Computed values

PBEsol+DMFT gives CoIn2(010) surface (#70) (7.0 Å film) a maximum PM-phase persistent d-shell moment of 0.789 Bohr magnetons, a largest instantaneous d-shell magnetic moment of 1.531 Bohr magnetons and a quasiparticle mass enhancement factor m*/mb of 1.988.
AM05 predicts that the (100) surface of Mn3Ni (I4/mmm) (3.5 Å film) (remark: doubtful) has an average DOS within approximately ±0.2 eV of the Fermi level of 0.891 states/eV per atom and an electron spin polarization in an energy window around EF of -50.33 %.
SevenNet-0 (machine-learned potential) gives ScRhCuAl(110) surface (#216) (13.1 Å film) a specific surface energy of 1.15 J/m^2.
HSEsol+SOC predicts that MgCd2S3(100) surface (#36) (18.4 Å film) has an ionization energy of 6.96 eV.
HSE06 hybrid DFT predicts that the (100) surface of CsBi2F7 (Cmmm) (14.5 Å film) has an ionization energy of 7.30 eV.
GGA-PBEsol gives VW4Si10 (#69) (remark: without LO-TO splitting) a highest optical phonon frequency at Γ of 444 1/cm.
mTASK gives Ta2W3Si10(001) surface (#12) (10.2 Å film) a vacuum work function of 3.45 eV.
r2SCAN meta-GGA predicts that Ti_Hf in a sheet of HfS2 (25% Ti) has an ionization energy of 6.59 eV.
HSE06 hybrid DFT gives PdAu4Ag4 (#139) an average DOS within approximately ±0.4 eV of the Fermi level of 0.188 states/eV per atom.
HSE06 hybrid DFT gives Al3PAs2(100) surface (#119) (6.0 Å film) a calculated smallest direct gap of 1.142 eV.
r2SCAN meta-GGA predicts that a neutral Sb vacancy (site 2 of 4) in In2AlPSb2 (P3m1) (48-atom cell) has a mean radial shift ⟨Δr⟩ of the defect's first neighbours (negative if inward) of -0.264 Å and a maximum displacement of a host atom from its unrelaxed position of 0.478 Å.
r2SCAN meta-GGA gives a neutral Sn-on-Ge antisite (site 1 of 3) in SnGe4O9 (C2) (28-atom cell, from the pure elements) a formation enthalpy of 0.35 eV.
r2SCAN meta-GGA predicts that Cd_Sc in Sc2C (#164) (1 in 18) has a cell length a of 3.323 Å, a lattice parameter c of 5.614 Å, a mean dopant-site bond length (CN = 3) of 2.499 Å and a change in cell volume per atom of -0.798 %.
TM gives HfTi2SiO8(100) surface (#44) (9.6 Å film) an ionization energy of 7.33 eV.
r2SCAN meta-GGA predicts that CoCu3(010) surface (#12) (7.4 Å film) has a nearest-neighbor distance averaged over all atoms of 2.428 Å, a film thickness (nucleus to nucleus) of 6.120 Å and a shortest interatomic distance of 2.320 Å.
HSE06 hybrid DFT predicts that Vac_Ba⁰ (next to 4 Au and 3 Cu) in Ba2AuCu (#26) (32-atom cell, from the pure elements) (remark: doubtful: it includes the strain energy of another functional's geometry) has a formation enthalpy of 1.56 eV.